Simulation summary

Task: estimate the r2SCAN+rVV10 result for a zero-bias junction of w-AlN(0001) with O-terminated RuO2(101) on both sides (8 cation planes thick, rutile RuO2 strained to fit the film, single domain, polarized from bottom to top, with one N vacancy in the outermost layer at the bottom interface, one per 50 Å², neutral cell, planes counted from the interface that the polarization points away from) (remark: not checked against measurements; an electrode reconstructed; the defect may be spread over several sites).
Answer: ΔE_band relative to EF at cation plane no. 1 (defective − defect-free) -0.05 eV, ΔE_band relative to EF at cation plane no. 2 (defective − defect-free) -0.15 eV, ΔE_band relative to EF at cation plane no. 3 (defective − defect-free) -0.15 eV, ΔE_band relative to EF at cation plane no. 4 (defective − defect-free) -0.13 eV, ΔE_band relative to EF at cation plane no. 5 (defective − defect-free) -0.10 eV and ΔE_band relative to EF at cation plane no. 6 (defective − defect-free) -0.07 eV